Q: What does DFT-r2SCAN give for an O atom (bonded to 3 In and 1 Ga; 2.72 Å from the defect) at an O vacancy holding one H (charge -1; as H on metal; the missing O was bonded to 2 In and 2 Zn; nearest metals Zn at 1.8 Å, In at 2.1 Å, Zn at 2.1 Å, In at 2.4 Å and Ga at 3.3 Å) in a-InGaZnO4 (cooling rate 270 K/ps) (remark: not checked against measurements; a learned potential made the glass; it may ionize in a larger cell; metals trap two of the electrons, and in HSE06 such forms are almost never as stable as charge +1; without the cell's charged background, about 0.2 eV higher per unit of positive charge; with the core hole its sign may differ)?
A: The initial-state O 1s binding-energy shift (relative to its element's mean in the defect-free film) is 0.39 eV and the initial-state O 1s binding-energy shift (relative to the same atom without the defect) is 0.37 eV.